methylated amorphous SiO2 with 2.8 Si-CH3/nm² and 1.4 OH/nm² (model of SiOCH), pentakis(dimethylamido)tantalum adsorbed on a full inhibitor layer of bis(dimethylamino)dimethylsilane (bound by SiMe2(NMe2)2 + H* → SiC4H12N* + C2H7N; 0.7 per nm²), 1.45 nm² cell, gas at 10 Pa by transition-state theory on rev-vdW-DF2//r2SCAN+rVV10 (remark: not checked against measurements; one patch of a glass that a learned potential made; the slab may have a lower form; with estimated vibrations) => log10 of the equilibrium fractional coverage by the intact molecule, ignoring reactions (250 °C) -10.3